When monoclinic W4S7Se [No. 6] ((001) in-plane biaxial strain of -1.6%) is calculated with PBE+D3(BJ), the strain energy is 8.803 meV per atom and the average in-plane stress (tensile positive) is -4.980 GPa.

We ran CHGNet 0.3.0 (machine-learned potential) on orthorhombic PdPt3 [No. 65] ([100] axis strained uniaxially by +1%) and found that its strain energy is 0.375 meV per atom and its longitudinal stress in uniaxial tension (+) or compression (−) is 0.700 GPa.

We ran PET-OMAD-S (machine-learned potential) on Zn2AgBiO4 [Pmc21] (+3% biaxial strain in the (001) plane) and found that its strain energy is 12.49 meV per atom and its average in-plane stress (tensile positive) is 4.631 GPa.

When monoclinic Zn3MgO4 [No. 8] ([010], [100] shear strain component = +3.6%) is calculated with DFT-LDA, the strain energy is 1.846 meV per atom and the tangential stress is 1.452 GPa.

When rhombohedral MoTa [No. 166] ((0001) in-plane biaxial strain of +4.5%) is calculated with EAM (force field), the strain energy is 76.75 meV per atom and the average in-plane stress (tensile positive) is 15.80 GPa.

When trigonal Co2Ir [No. 164] ((0001) in-plane biaxial strain of -0.8%) is calculated with SevenNet-l3i5 (machine-learned potential), the strain energy is 3.320 meV per atom and the average in-plane stress (tensile positive) is -5.526 GPa.

When Sr2HfZrO6 [P21/c] (+2.4% biaxial strain in the (001) plane) is calculated with DFT (PBE), the strain energy is 13.33 meV per atom and the average in-plane stress (tensile positive) is 6.330 GPa.

We ran MACE-MPA-0 (machine-learned potential) on rhombohedral Fe3Y [No. 166] ((0001) in-plane biaxial strain of -0.8%) and found that its strain energy is 1.060 meV per atom and its average in-plane stress (tensile positive) is -1.364 GPa.